We ran DFT-PBEsol on ordered InAl$_{0.5}$Ga$_{0.5}$O$_3$ (space group Cm) (+0.75% biaxial strain in the (001) plane) and found that its longest distance from O to its first shell of neighbours is 1.873 Å and its strain normal to the (001) plane is -0.497 %.
When BaTiO$_3$ (BTO) (space group Amm2) (-2% biaxial strain in the (100) plane) is calculated with DFT-PBEsol, the longest distance from O to its first shell of neighbours is 2.009 Å and the strain normal to the (100) plane is 1.357 %.
When MgZnO2 (space group Pmn21) (+1% biaxial strain in the (001) plane) is calculated with DFT-PBEsol, the longest distance from O to its first shell of neighbours is 2.035 Å and the strain normal to the (001) plane is -1.498 %.
We ran DFT-PBEsol on Ba2SrTi3O9 (space group Cmm2) (-2.4% biaxial strain in the (010) plane) and found that its longest distance from O to its first shell of neighbours is 1.980 Å and its strain normal to the (010) plane is 1.450 %.
When K$_2$Mn$_2$O$_3$ (space group P2$_1$/c) (-1.5% biaxial strain in the (100) plane) is calculated with DFT-PBE, the longest distance from O to its first shell of neighbours is 2.143 Å and the strain normal to the (100) plane is 1.592 %.
When WCrO6 (space group P21/m) (+1% biaxial strain in the (001) plane) is calculated with rev-vdW-DF2, the longest distance from O to its first shell of neighbours is 2.057 Å and the strain normal to the (001) plane is -1.547 %.
When BaSrZr2O6 (space group Amm2) (+2.4% biaxial strain in the (100) plane) is calculated with DFT-PBE, the longest distance from O to its first shell of neighbours is 2.235 Å and the strain normal to the (100) plane is -1.308 %.
When IrWO5 (space group Amm2) (+0.8% biaxial strain in the (001) plane) is calculated with DFT-r2SCAN, the longest distance from O to its first shell of neighbours is 2.087 Å and the strain normal to the (001) plane is -0.308 %.